When the (11-20) surface plane of In₃AlN₄ (indium aluminum nitride) (P3m1) (6.9-Å-thick slab) is calculated with GGA-PBEsol, the ionization potential is 5.45 eV.